formula & case & functional & remark & result \\
\hline
amorphous Al2O3 with 7.2 OH per nm² & reaction O-H* + MoOCl4 → O-MoOCl3* + HCl at a full inhibitor layer of aniline (bound by aniline + OH* → C6H6N* + H2O; 4.5 per nm²), 1.11 nm² cell, gas at 10 Pa & transition-state theory on optB88-vdW//r²SCAN+rVV10 & not checked against measurements; from a constrained structure, not a true saddle; one patch of a glass that a learned potential made; the adsorbed precursor is ionized, so this holds only at about one per cell; the slab has a lower form; with estimated vibrations & Arrhenius activation energy E$_a$ with the adsorbed state as initial state, T = 400 °C 3.29 eV; log10 k$_{fwd}$ (k$_{fwd}$ in s⁻¹, adsorbed reactant) at 400 °C -12.7 \\
clean Ru(0001) & reaction HfCl4 → HfCl3* + Cl* at a full inhibitor layer of trimethoxy(propyl)silane (bound by Si(nPr)(OMe)3 → SiC6H15O3* + ½ H2; 1.9 per nm²), less one molecule per cell,, 1.57 nm² cell, gas at 10 Pa & transition-state theory on rev-vdW-DF2//r²SCAN+rVV10 & not checked against measurements; with estimated vibrations & Arrhenius activation energy E$_a$ with the adsorbed state as initial state, T = 250 °C 0.34 eV; log10 k$_{fwd}$ (k$_{fwd}$ in s⁻¹, adsorbed reactant) at 250 °C 9.8; log k$_b$ (base 10, backward reaction, s⁻¹) at 250 °C 12.0; log10 of the forward rate per site in s⁻¹ at 250 °C, ignoring the reverse reaction 4.1 \\
amorphous Si$_3$N$_4$ with 4.3×10¹⁴ cm⁻² NH$_2$ and 4.3×10¹⁴ cm⁻² NH & reaction N-H* + Hf(OtBu)4 → N-Hf(OtBu)3* + tBuOH (Hf(OtBu)4 = tetrakis(tert-butoxo)hafnium) at a full inhibitor layer of acetylacetone (enol) (bound by Hacac + NH2* → C5H7O2* + NH3; 3.4 per nm²), less one molecule per cell,, 1.16 nm² cell, gas at 10 Pa & transition-state theory on optB88-vdW//r²SCAN+rVV10 & not checked against measurements; a higher saddle may lie on the way; crowded by its periodic images; its edge-sharing tetrahedra may be unusually reactive; one patch of a glass that a learned potential made; the slab has a lower form; with estimated vibrations & Arrhenius activation energy E$_a$ with the adsorbed state as initial state, T = 250 °C 3.93 eV; log10 k$_{fwd}$ (k$_{fwd}$ in s⁻¹, adsorbed reactant) at 250 °C -24.8 \\
clean Cu(111) & reaction TaCl5 → TaCl4* + Cl* at a full inhibitor layer of aniline (bound by aniline → C6H6N* + ½ H2; 5.4 per nm²), 1.48 nm² cell, gas at 10 Pa & transition-state theory on r²SCAN+rVV10 & not checked against measurements; a surface atom is drawn up, over an unknown barrier; from a constrained structure, not a true saddle; its electronic state is in doubt; with estimated vibrations & Arrhenius activation energy E$_a$ with the adsorbed state as initial state, T = 400 °C 2.58 eV; log10 of the prefactor of the reaction from the adsorbed state in s⁻¹ at 400 °C 12.8; log10 k$_{fwd}$ (k$_{fwd}$ in s⁻¹, adsorbed reactant) at 400 °C -6.6; log10 of the fraction of impinging molecules that react at 400 °C -21.4 \\
clean W(110) & reaction SiMe2(nBu)(NMe2) → C8H20NSi* + H* (by C-H scission; SiMe2(nBu)(NMe2) = butyl(dimethylamino)dimethylsilane), 1.13 nm² cell, gas at 10 Pa & transition-state theory on rev-vdW-DF2//r²SCAN+rVV10 & this method missed its lab check on sticking probabilities; crowded by its periodic images & Arrhenius activation energy E$_a$ with the adsorbed state as initial state, T = 250 °C 0.20 eV; log10 k$_{fwd}$ (k$_{fwd}$ in s⁻¹, adsorbed reactant) at 250 °C 10.3; log k$_b$ (base 10, backward reaction, s⁻¹) at 250 °C 0.2; log10 of the fraction of impinging molecules that react at 250 °C 0.0 \\
a-SiO$_2$ with an OH site density of 4.1 sites/nm² & reaction O-H* + MoO2Br2 → O-MoO2Br* + HBr at a full inhibitor layer of bis(dimethylamino)dimethylsilane (bound by SiMe2(NMe2)2 + H* → SiC4H12N* + C2H7N; 2.1 per nm²), less one molecule per cell,, 1.45 nm² cell, gas at 10 Pa & transition-state theory on rev-vdW-DF2//r²SCAN+rVV10 & not checked against measurements; a higher saddle may lie on the way; an unconfirmed saddle; one patch of a glass that a learned potential made; the reference layer relaxed to a lower form; the slab has a lower form; with estimated vibrations & Arrhenius activation energy E$_a$ with the adsorbed state as initial state, T = 400 °C 0.77 eV; log10 k$_{fwd}$ (k$_{fwd}$ in s⁻¹, adsorbed reactant) at 400 °C 7.2; log k$_b$ (base 10, backward reaction, s⁻¹) at 400 °C 10.2; log10 of the fraction of impinging molecules that react at 400 °C -6.2 \\
a-HfO$_2$ with an OH site density of 6.7 sites/nm² & reaction O-H* + HfCp(NMe2)3 → O-Hf(C5H5)(NMe2)2* + HNMe2 (HfCp(NMe2)3 = (cyclopentadienyl)tris(dimethylamido)hafnium) at a full inhibitor layer of CF3COOH (bound by CF3COOH + OH* → C2O2F3* + H2O; 4.2 per nm²), 1.19 nm² cell, gas at 10 Pa & transition-state theory on HSE06-D3(BJ)//r²SCAN+rVV10 & not checked against measurements; an unconfirmed saddle; one patch of a glass that a learned potential made; with estimated vibrations & Arrhenius activation energy E$_a$ with the adsorbed state as initial state, T = 250 °C 1.64 eV; log10 k$_{fwd}$ (k$_{fwd}$ in s⁻¹, adsorbed reactant) at 250 °C -5.2; log10 of the fraction of impinging molecules that react at 250 °C -19.7 \\
clean TiN(100) & reaction Ru(EtCp)(dmpd) → Ru(dmpd)* + EtCp* (Ru(EtCp)(dmpd) = (2,4-dimethylpentadienyl)(ethylcyclopentadienyl)ruthenium) at a full inhibitor layer of butanethiol (bound by BuSH → C4H9S* + ½ H2; 5.6 per nm²), 1.78 nm² cell, gas at 10 Pa & transition-state theory on r²SCAN+rVV10 & not checked against measurements; a structure isn't fully relaxed; a surface atom is drawn up, over an unknown barrier; from a constrained structure, not a true saddle; its electronic state is in doubt; the inhibitors move aside, over an unknown barrier; the reference layer relaxed to a lower form; with estimated vibrations & Arrhenius activation energy E$_a$ with the adsorbed state as initial state, T = 250 °C 7.73 eV; log10 of the prefactor of the reaction from the adsorbed state in s⁻¹ at 250 °C 13.9; log10 k$_{fwd}$ (k$_{fwd}$ in s⁻¹, adsorbed reactant) at 250 °C -60.6; log10 of the fraction of impinging molecules that react at 250 °C -76.1 \\
clean C54-TiSi$_2$(001) surface & reaction Hf(NMe2)4 → Hf(NMe2)3* + NMe2* (Hf(NMe2)4 = tetrakis(dimethylamido)hafnium) at a full inhibitor layer of bis(dimethylamino)dimethylsilane (bound by SiMe2(NMe2)2 → SiC4H12N* + C2H6N*; 1.3 per nm²), less one molecule per cell,, 1.57 nm² cell, gas at 10 Pa & transition-state theory on optB88-vdW//r²SCAN+rVV10 & not checked against measurements; the slab has a lower form; with estimated vibrations & Arrhenius activation energy E$_a$ with the adsorbed state as initial state, T = 250 °C 0.54 eV; log10 k$_{fwd}$ (k$_{fwd}$ in s⁻¹, adsorbed reactant) at 250 °C 7.9; log k$_b$ (base 10, backward reaction, s⁻¹) at 250 °C 7.9; log10 of the forward rate per site in s⁻¹ at 250 °C, ignoring the reverse reaction 4.1 \\
a-TiO$_2$ with an OH site density of 4.1 sites/nm² & reaction O-H* + MoO2Cl2 → O-MoO2Cl* + HCl at a full inhibitor layer of acetylacetone (enol) (bound by Hacac + OH* → C5H7O2* + H2O; 2.0 per nm²), less one molecule per cell,, 1.46 nm² cell, gas at 10 Pa & transition-state theory on r²SCAN+rVV10 & not checked against measurements; from a constrained structure, not a true saddle; one patch of a glass that a learned potential made; with estimated vibrations & Arrhenius activation energy E$_a$ with the adsorbed state as initial state, T = 400 °C 0.74 eV; log10 of the prefactor of the reaction from the adsorbed state in s⁻¹ at 400 °C 12.5; log10 k$_{fwd}$ (k$_{fwd}$ in s⁻¹, adsorbed reactant) at 400 °C 7.0; log10 of the fraction of impinging molecules that react at 400 °C -1.8 \\
a-Ta$_2$O$_5$ with an OH site density of 4.7 sites/nm² & reaction O-H* + MoO2Cl2 → O-MoO2Cl* + HCl at a full inhibitor layer of trimethoxy(propyl)silane (bound by Si(nPr)(OMe)3 + H* → SiC5H13O2* + CH4O; 1.6 per nm²), less one molecule per cell,, 1.27 nm² cell, gas at 10 Pa & transition-state theory on ωB97M-V//r²SCAN+rVV10 & not checked against measurements; an unconfirmed saddle; one patch of a glass that a learned potential made; the slab has a lower form; with estimated vibrations & Arrhenius activation energy E$_a$ with the adsorbed state as initial state, T = 400 °C 0.66 eV; log10 k$_{fwd}$ (k$_{fwd}$ in s⁻¹, adsorbed reactant) at 400 °C 8.2; log10 of the fraction of impinging molecules that react at 400 °C -1.1 \\